Simulation summary

Within VASP (PBEsol, Makov-Payne), threefold-coordinated oxygen vacancy adjacent to Sn in HfO2 at Δμ(O) = −3 eV is found to have a relaxation energy of the first added electron of 1.35 eV, a first-electron optical trap depth of 3.15 eV, a U parameter of the defect centre of -0.512 eV and an Eb of 0.393 eV.